| crystal | method | separation work [J/m2] | d<sub>min</sub> (film–substrate) [angstrom] | interface dipole Δ [eV] |
|---|---|---|---|---|
| film of Ag<sub>2</sub>BaGeS<sub>4</sub>(110) [I-42m] on CuGaS<sub>2</sub>(110) [I-42d] | r2SCAN+rVV10 | 0.732 | 2.33 | -0.821 |
| film of SrBi<sub>2</sub>O<sub>4</sub>(100) [C2/m] on GdAlO<sub>3</sub>(001) [Pnma] | r2SCAN+rVV10 | 0.591 | 2.34 | -1.25 |